Calculated properties

crystal  case  functional  remark  result
Cl2 on the bare NiAl(110) surface  coverage 1.08 per nm², reacted: split into 2 × Cl (on Al and Ni), 1 Cl-Cl bond opened  rev-vdW-DF2  -  minimum Cl-Al distance between adsorbate Cl and surface Al 2.38 angstrom
atomic Cl adsorbed on Al-terminated θ-CuAl2(001) precovered with 6.8 CH3 per nm²  surface cell area 1.46 nm²  rev-vdW-DF2  the surface itself rearranges  nearest surface Al distance from adsorbate Cl 2.19 angstrom
HfCl4/α-Al2O3(1-102) (clean surface)  molecularly adsorbed at 0.82 per nm²  r²SCAN+rVV10  -  minimum Cl-Al distance between adsorbate Cl and surface Al 2.30 angstrom; minimum Hf-O distance between adsorbate Hf and surface O 2.10 angstrom; largest change in Hf-Cl bond length on adsorption 0.256 angstrom
Cl adatom on the Al-terminated (110) surface of Al3Ti  -  rev-vdW-DF2  -  nearest surface Al distance from adsorbate Cl 2.39 angstrom